Calculated properties

TASK on r²SCAN geometries predicts that tetragonal SnO$_{2}$ (P42/mnm) with 4.17% of the Sn atoms replaced by As (1.1×10²¹ cm⁻³) (periodic array of neutral dopants, at the undoped r2SCAN lattice, no spin-orbit coupling) (remark: the same calculation in HSE06 missed its lab check) has a calculated band-gap change ΔE$_{g}$ for jellium electron doping of the pure host to the same carrier concentration of -0.021 eV, an optical gap widening in a charged cell of the undoped host with as many extra electrons and a uniform positive background of 1.390 eV, an electron optical effective mass (undoped host, same electron concentration, jellium background) of 0.412 m_0 and an unscreened ħω_p (undoped host, same electron count, jellium background) of 1.96 eV. DFT (r2SCAN) gives Cd-substituted InAs (F-43m, In-site dopant fraction 6.25%, dopant concentration 1.1×10²¹ cm⁻³) (periodic array of neutral dopants, at the undoped r2SCAN+rVV10 lattice, no spin-orbit coupling) (remark: the same calculation in HSE06 missed its lab check) a calculated shift in band-gap energy when the undoped host is given as many holes, balanced by a uniform negative background charge of 0.021 eV, an optical band gap widening (undoped host, same hole concentration, jellium background) of 0.573 eV, a hole effective mass from the plasma frequency (undoped host in jellium, same p) of 0.504 m_0 and an unscreened Drude plasma frequency of the pure host with equivalent jellium-compensated hole doping of 1.74 eV. TASK on r²SCAN geometries gives β-Ga$_{2}$O$_{3}$ (C2/m) with substitutional Sn_Ga at a concentration of 1.6×10²¹ cm⁻³ (4.17% of Ga sites) (periodic array of neutral dopants, site beside 6 O, at the undoped r2SCAN lattice, site symmetry m, no spin-orbit coupling) (remark: the same calculation in HSE06 missed its lab check) a calculated band-gap change ΔE$_{g}$ for jellium electron doping of the pure host to the same carrier concentration of -0.056 eV, an optical gap widening in a charged cell of the undoped host with as many extra electrons and a uniform positive background of 1.247 eV, an electron optical effective mass (undoped host, same electron concentration, jellium background) of 0.490 m_0 and an unscreened ħω_p (undoped host, same electron count, jellium background) of 2.11 eV. LAK on r²SCAN geometries predicts that Si3Ge (P-4m2) with P on 3.12% of the Ge sites (3.8×10²⁰ cm⁻³) (ordered alloy, periodic array of neutral dopants, at the undoped r2SCAN lattice, no spin-orbit coupling) (remark: the same calculation in HSE06 missed its lab check) has a calculated band-gap change ΔE$_{g}$ for jellium electron doping of the pure host to the same carrier concentration of 0.003 eV. HSE06 on r²SCAN geometries predicts that ZnO:H (P6₃mc) with [H] = 8.8×10²⁰ cm⁻³ (2.08% of O sites) (periodic array of neutral dopants, at the undoped r2SCAN lattice, site symmetry 3m, no spin-orbit coupling) (remark: this method missed its lab check; another form is close in energy, and other methods may prefer it) has a calculated band-gap change ΔE$_{g}$ for jellium electron doping of the pure host to the same carrier concentration of -0.105 eV, an optical gap widening in a charged cell of the undoped host with as many extra electrons and a uniform positive background of 1.056 eV, an electron optical effective mass (undoped host, same electron concentration, jellium background) of 0.411 m_0 and an unscreened ħω_p (undoped host, same electron count, jellium background) of 1.72 eV. DFT (r2SCAN) gives ZnO (space group P63mc) doped with 2.6×10²¹ cm⁻³ Br (6.25% of the O sublattice) (periodic array of neutral dopants, at the undoped r2SCAN lattice, no spin-orbit coupling) (remark: the same calculation in HSE06 missed its lab check) a calculated band-gap change ΔE$_{g}$ for jellium electron doping of the pure host to the same carrier concentration of -0.057 eV, an optical gap widening in a charged cell of the undoped host with as many extra electrons and a uniform positive background of 1.958 eV, an electron optical effective mass (undoped host, same electron concentration, jellium background) of 0.583 m_0 and an unscreened ħω_p (undoped host, same electron count, jellium background) of 2.50 eV. HSE06 on r²SCAN geometries gives ZnO (P63mc) with Mo on 2.78% of the Zn sites (1.2×10²¹ cm⁻³) (periodic array of neutral dopants, at the undoped r2SCAN lattice, site symmetry 3m, no spin-orbit coupling) (remark: this method missed its lab check) a calculated band-gap change ΔE$_{g}$ for jellium electron doping of the pure host to the same carrier concentration of -0.243 eV, an optical gap widening in a charged cell of the undoped host with as many extra electrons and a uniform positive background of 1.733 eV, an electron optical effective mass (undoped host, same electron concentration, jellium background) of 0.514 m_0 and an unscreened ħω_p (undoped host, same electron count, jellium background) of 2.51 eV. TASK on r²SCAN geometries gives Si:As (Fd-3m, [As] = 7.7×10²⁰ cm⁻³, 1.56% of Si sites) (periodic array of neutral dopants, at the undoped r2SCAN lattice, no spin-orbit coupling) (remark: the same calculation in HSE06 missed its lab check) a calculated band-gap change ΔE$_{g}$ for jellium electron doping of the pure host to the same carrier concentration of -0.018 eV, an electron optical effective mass (undoped host, same electron concentration, jellium background) of 0.348 m_0 and an unscreened ħω_p (undoped host, same electron count, jellium background) of 1.75 eV.